Computed values

Mg3 N6 Ti1 Zr2 (C2/m, #12) / r2SCAN / effective mass of electrons 0.47 m0
Na1 Pa1 Se4 Tl2 (P2/m, #10) / r2SCAN+rVV10 / effective mass of electrons 4.30 m0
Al6 Ca4 Cr1 O16 (I-4, #82) / r2SCAN / effective mass of electrons 19.00 m0
Br1 F5 Sn3 (P21/c, #14) / r2SCAN / effective mass of electrons 0.85 m0
Mn7 O24 P6 (P-1, #2) / r2SCAN+U / effective mass of electrons 2.20 m0
TlMo2O2Cl7 (P-1) / r2SCAN+U+rVV10 / effective mass of electrons 37.00 m0
La2FeSnO6 (R-3) / r2SCAN+U / effective mass of electrons 0.73 m0
Sr4RhTaO8 (Cmmm) / r2SCAN / effective mass of electrons 0.47 m0
C24H20N4 (I-42m) / r2SCAN+rVV10 / effective mass of electrons 9.30 m0
Bi1 Fe1 O4 (I41md, #109) / r2SCAN+U / effective mass of electrons 0.24 m0
Cl6 Mg1 Tl1 Y1 (P-31c, #163) / r2SCAN+rVV10 / effective mass of electrons 3.10 m0
Li3Sr2C6O6N6F (P63/m) / r2SCAN / effective mass of electrons 4.80 m0